Computed values

## TeSe2 (C2)
r2SCAN+D4 results
magnetization M: 0.00 μB per atom

## lithium gallium hydride (No. 121)
DFT-PBEsol results
magnetization M: 0.00 μB per atom

## lithium thallium iodide LiTlI2 (No. 140)
r2SCAN+rVV10 results
magnetization M: 0.00 μB per atom

## calcium palladium phosphide CaPd5P (No. 123)
DFT-r2SCAN results
magnetization M: 0.00 μB per atom

## ThCoSi (I41md)
DFT-PBEsol results
magnetization M: 0.00 μB per atom

## CsCdBi (P63/mmc)
r2SCAN+rVV10 results
magnetization M: 0.00 μB per atom

## intermetallic NbPt (No. 123)
DFT-r2SCAN results
magnetization M: 0.00 μB per atom

## YNbN2 (P63/mmc)
DFT-r2SCAN results
magnetization M: 0.00 μB per atom